Formula  Symmetry  System  Method  avg. transverse strain εT [%]
Ti-W compound Ti₂W₇  P3̄m1  +1.2% uniaxial strain along [1-100]  r2SCAN meta-GGA  -0.430
Ba2ScBiN6  P4/mmm  +2.4% uniaxial strain along [110]  r2SCAN meta-GGA  -0.953
Fe-Cu-Ga compound FeCuGa₂  P4/mmm  -1.2% uniaxial strain along [001]  GGA-PBEsol  0.508
In3Ga4BSb8  P3m1  +2.4% uniaxial strain along [11-20]  r2SCAN meta-GGA  -0.580
ScAg₂O₄ (scandium silver oxide)  I4₁/a  +1.5% uniaxial strain along [001]  r2SCAN meta-GGA  -0.443
Mn₃P (manganese phosphide)  I4̄  -1.6% uniaxial strain along [001]  GGA-PBEsol  0.479
Pd₂Rh₂SbAs  P4mm  -1% uniaxial strain along [110]  r2SCAN meta-GGA  0.288
Co₃Ti₃Ge₂Si  P6̄2m  -3% uniaxial strain along [11-20]  GGA-PBEsol  0.941